First-principles data

We ran GGA-PBEsol on Fe₃Pt₂Pd₃ in P4̄m2, tetragonal and found that its net magnetic moment μ is 1.34 μB per atom.

We ran r²SCAN on PdNi₅Te₆Se₂ in R3m, rhombohedral (+2% (0001) biaxial strain) and found that its strain along the (0001) plane normal is -1.921 %.

We ran MGGAC on FeCo3 in P4/mmm and found that its theoretical electronic band gap is 0.00 eV.

When CsPbBr₃ in R3̄c, rhombohedral is calculated with SevenNet-0 (machine-learned potential), the structural energy difference relative to the Pnma form is 8.45 meV per atom.

When Li₃BiSe₄ in Cmmm, orthorhombic is calculated with PET-OMAD-S (machine-learned potential), the K0 is 47 GPa.

We ran PET-MAD-S 1.6 (machine-learned potential) on ScAg₅ in C2/m, monoclinic (+2% (010) biaxial strain) and found that its strain energy Es is 2.189 meV per atom and its average in-plane stress (σxx + σyy)/2 (tensile > 0) is 0.876 GPa.

When Cu₂HgSiSSe₃ in Cm, monoclinic is calculated with GGA-PBEsol, the G_VRH is 25.56 GPa, the Hill-averaged Young's modulus is 68.55 GPa, the νH is 0.341, the aggregate compressional wave velocity VP is 4.176 km/s, the S-wave velocity of the polycrystalline material is 2.051 km/s and the Debye temperature derived from elastic moduli is 247.2 K.

We ran WC on ordered NiMoSi₁.₅Ge₀.₅ in P4mm, tetragonal and found that its formation energy is -0.19 eV per atom.